DFT results

According to LAK on r2SCAN geometries, an In atom (bonded to 5 O; 3.84 Å from the defect) at an O vacancy (charge 0; the missing O was bonded to 2 In and 1 Ga; nearest metals Ga at 1.9 Å, In at 1.9 Å, In at 2.4 Å, Zn at 3.3 Å and Zn at 3.4 Å) in low-density amorphous InGaZnO4 (4.75 g/cm³) (remark: such values missed their lab check, which had only other elements; a learned potential made the glass; the structure isn't a minimum in HSE06; the sign means little, as η is near 1) has a nuclear quadrupole interaction constant C_Q(¹¹⁵In) of 250 MHz.